Calculated properties

orthorhombic Na2CuAs in Cmcm, orthorhombic | r2SCAN+rVV10 | density 3.76 g cm⁻³ | energy above the convex hull of competing phases -28 meV per atom | cohesion energy 2.81 eV atom⁻¹
Na2UO4 in Pccn | r2SCAN meta-GGA | density 5.55 g cm⁻³ | energy above the convex hull of competing phases 37 meV per atom | cohesion energy 5.49 eV atom⁻¹ [experiment: Na2UO4 (orthorhombic, Fmmm): density = 5.51 g/cm³]
tetragonal MgCN2 in I-42d, tetragonal | r2SCAN meta-GGA | density 1.94 g cm⁻³ | energy above the convex hull of competing phases 94 meV per atom | cohesion energy 5.39 eV atom⁻¹
cubic Ni7O8 in Fm-3m, cubic | r2SCAN meta-GGA | density 6.36 g cm⁻³ | energy above the convex hull of competing phases -10 meV per atom | cohesion energy 4.84 eV atom⁻¹
orthorhombic MgAl2O4 in Cmcm, orthorhombic | r2SCAN meta-GGA | density 3.96 g cm⁻³ | energy above the convex hull of competing phases 97 meV per atom | cohesion energy 6.05 eV atom⁻¹ [experiment: MgAl2O4 (Fd-3m): density = 3.57 g/cm³, cohesive energy = 6.101 eV per atom]
monoclinic Li2AgF5 in C2/m, monoclinic | r2SCAN meta-GGA | density 3.33 g cm⁻³ | energy above the convex hull of competing phases 119 meV per atom | cohesion energy 3.38 eV atom⁻¹
hexagonal Fe3SnGe2 in P6/mmm, hexagonal | r2SCAN meta-GGA | density 7.62 g cm⁻³ | energy above the convex hull of competing phases 95 meV per atom | cohesion energy 4.12 eV atom⁻¹ | DOS at the Fermi level 0.37 per eV per atom
D019 Fe3Sn | r2SCAN meta-GGA | density 8.39 g cm⁻³ | energy above the convex hull of competing phases 64 meV per atom | cohesion energy 4.25 eV atom⁻¹ | DOS at the Fermi level 0.56 per eV per atom
trigonal BaAl2C2 in P-3m1, trigonal | r2SCAN meta-GGA | density 4.68 g cm⁻³ | energy above the convex hull of competing phases 141 meV per atom | cohesion energy 4.97 eV atom⁻¹ | DOS at the Fermi level 0.09 per eV per atom
tetragonal MnGaAl2 in I4/mmm, tetragonal | r2SCAN meta-GGA | density 5.07 g cm⁻³ | energy above the convex hull of competing phases 23 meV per atom | cohesion energy 3.50 eV atom⁻¹ | DOS at the Fermi level 0.33 per eV per atom
orthorhombic ScRh2Sn2 in Pmmn, orthorhombic | r2SCAN meta-GGA | density 8.46 g cm⁻³ | energy above the convex hull of competing phases 24 meV per atom | cohesion energy 5.03 eV atom⁻¹ | DOS at the Fermi level 0.31 per eV per atom
orthorhombic TiNbAs in Pnma, orthorhombic | r2SCAN meta-GGA | density 7.16 g cm⁻³ | energy above the convex hull of competing phases -12 meV per atom | cohesion energy 5.47 eV atom⁻¹ | DOS at the Fermi level 0.49 per eV per atom